Calculated properties

| compound | symmetry | system | theory | result | experiment |
|---|---|---|---|---|---|
| Ag5CuGaSn | Pmm2 | at 2.5 GPa | DFT-PBE | unit-cell parameter a 4.642 Å; lattice parameter b 5.895 Å; cell length c 5.040 Å; density ρ 9.526 g/cm^3; avg. NN distance rNN 2.818 Å; min. Ag–1NN distance 2.785 Å | - |
| MnFeGa2F10 | C2/m, #12 | - | DFT-PBE | unit-cell parameter a 10.07 Å; lattice parameter b 3.787 Å; cell length c 10.07 Å; density ρ 3.873 g/cm^3; avg. NN distance rNN 1.915 Å; conventional unit cell angle β 100.6 deg | - |
| chalcopyrite CuGaSe2 | I-42d | -1.6% biaxial strain in the (001) plane | DFT-PBEsol | unit-cell parameter a 5.500 Å; cell length c 11.33 Å; density ρ 5.641 g/cm^3; avg. NN distance rNN 2.391 Å; min. Se–1NN distance 2.376 Å; d_max from Se to its first coordination shell 2.437 Å | unstrained CuGaSe2 (chalcopyrite, I-42d): a = 5.596, c = 11.004 Å, density 5.56 g/cm³ |
| NaTlO | P63mc, #186 | +1% equibiaxial strain in (0001) | DFT-PBEsol | unit-cell parameter a 3.502 Å; cell length c 11.38 Å; density ρ 6.690 g/cm^3; avg. NN distance rNN 2.359 Å; min. Tl–1NN distance 2.464 Å; d_max from Tl to its first coordination shell 2.464 Å | - |
| Si2GeC | P1 | - | DFT-r2SCAN | unit-cell parameter a 6.033 Å; lattice parameter b 6.052 Å; cell length c 6.056 Å; density ρ 3.883 g/cm^3; avg. NN distance rNN 2.025 Å; min. C–1NN distance 1.874 Å | - |
| KLaMn2O6 | P4/mmm, #123 | collinear AFM, moments changing sign from one (001) plane to the next | DFT-PBEsol | unit-cell parameter a 3.789 Å; cell length c 7.546 Å; density ρ 5.883 g/cm^3; avg. NN distance rNN 2.026 Å | - |
| CoPt3Si4 | Pm | - | DFT-PBEsol | unit-cell parameter a 5.385 Å; lattice parameter b 3.512 Å; cell length c 5.887 Å; density ρ 11.28 g/cm^3; avg. NN distance rNN 2.350 Å; conventional unit cell angle β 90.39 deg | - |
| Sn3SeTe2 | P-3m1, #164 | 1 GPa | DFT-PBE | unit-cell parameter a 4.419 Å; cell length c 10.80 Å; density ρ 6.277 g/cm^3; avg. NN distance rNN 3.100 Å | - |